{"compound": "tetragonal NaInO2", "space_group": "No. 122", "method": "RPA@r²SCAN", "formation energy per atom [eV atom⁻¹]": -1.75}
{"compound": "3R-AgGaO2", "system": "uniaxially strained by +2% along [11-20], zero transverse strain", "method": "r2SCAN meta-GGA", "elastic strain energy [meV per atom]": 3.665, "axial stress under uniaxial loading (tensile positive) [GPa]": 4.775}
{"compound": "rhombohedral ordered Cs0.5RbNa1.5Sb", "space_group": "No. 166", "method": "PBEsol+D3", "remark": "doubtful: it includes the strain energy of another functional's geometry", "formation energy per atom [eV atom⁻¹]": -0.36}
{"compound": "cubic KNa2P", "space_group": "No. 225", "method": "PET-OMat-S (machine-learned potential)", "bulk modulus K [GPa]": 22}